[RPBE//r²SCAN+rVV10] OH-terminated amorphous SiO2 (4.1 OH/nm²), reaction O-H* + O-AlCl2* → (O)2AlCl* + HCl (later ligand exchange; following O-H* + AlCl3 → O-AlCl2* + HCl; the grafted Al is bonded to one O and one OH of the surface), 1.45 nm² slab cell (remark: r2SCAN+rVV10 missed its lab check on barriers; one patch of a glass that a learned potential made): activation barrier = 1.24 eV